* interstitial O near SiO2 on polar Al0.25Ga0.75N faces, 5.1 Å into the Al0.25Ga0.75N from interface 2, the N face, (000-1), of Al0.25Ga0.75N against SiO2, bonded to 2 Al + 2 Ga at charge +2, bonded to 3 Al at charge -2: HSE06 (remark: one site in one model; includes a wider rearrangement of the stack; the defect moves or rebonds away from this site; this method missed its lab check) vertical level above valence band of Al0.25Ga0.75N (charge +1 to +2) 0.19 eV, relaxation energy after the vertical transition (charge +1 to +2) 0.95 eV, mass-weighted displacement ΔQ between the charge states (+2/+1) 2.0 amu^½ Å